Calculated properties

YNi$_{3}$Ga$_{2}$ (space group #189)
functional: r²SCAN
L*: 79
colour parameter a*: -2
colour coordinate b*: 6
metric chroma C*$_{ab}$: 6

Y$_{2}$Pd$_{2}$O$_{7}$ (space group #227)
functional: HSE06
computed direct band gap: 2.97 eV
bandgap calculated with spin–orbit coupling (SOC): 2.65 eV

laurionite-type barium hydroxide iodide
functional: r2SCAN+rVV10
bulk modulus K: 25 GPa

Pt12Si5 (space group I4/m)
functional: r²SCAN
450 nm reflectance: 47 %
550 nm reflectance: 53 %
633 nm reflectance: 56 %
650 nm reflectance: 56 %

CsRb$_{3}$Cu$_{2}$As$_{2}$ (space group #6)
functional: r2SCAN+rVV10
zz component of the Cs electric-field-gradient tensor in its principal axis system: -8.25 ×10²¹ V/m²
Cs-site field-gradient asymmetry parameter: 0.22
Cs quadrupolar coupling magnitude: 0.684 MHz
highest NQR transition frequency for Cs: 0.146 MHz
zz component of the Cu electric-field-gradient tensor in its principal axis system: -9.29 ×10²¹ V/m²
Cu-site field-gradient asymmetry parameter: 0.08

TlNpGeSe$_{3}$ (space group #11)
functional: r2SCAN+rVV10
onset of opposite-spin states below the top of the valence band: 0.93 eV
energy of the other spin channel's band edge above the conduction band minimum: 0.05 eV

CaY$_{12}$Co$_{6}$ (space group #204)
functional: r²SCAN
plasma frequency ω$_{p}$: 1.44 eV
root-mean-square Fermi velocity: 1.81 ×10⁵ m/s
product of electrical resistivity ρ and carrier mean free path λ: 46.2 ×10⁻¹⁶ Ω m²
current spin polarisation P: 19 %

Sr2In7Si (space group P-4m2)
functional: r²SCAN
ρ: 5.90 g cm⁻³

MnTaWO$_{6}$ (space group #102)
functional: r2SCAN+U
magnetic moment per atom: 0.00 μB per atom

Y$_{4}$Rh$_{3}$Zn (space group #123)
functional: r²SCAN
free-carrier plasma energy without interband screening: 4.90 eV
energy of the lowest-lying plasmon: 11.36 eV
−ε′/ε″ (633 nm): 0.30
solar energy absorption of an opaque layer: 40 %
daylight transmission at 10 nm thickness: 43 %
width of the hyperbolic region: 0.00 eV

Fe5Co3 (space group Cmmm)
functional: r²SCAN
magnetic moment per atom: 2.39 μB per atom

BaSrFeO$_{4}$ (space group #63)
functional: r2SCAN+U
stiffness matrix element C$_{11}$: 215 GPa
stiffness matrix element C$_{12}$: 73.3 GPa
stiffness matrix element C$_{13}$: 48.4 GPa
stiffness matrix element C$_{22}$: 184 GPa
stiffness matrix element C$_{23}$: 71.9 GPa
stiffness matrix element C$_{33}$: 214 GPa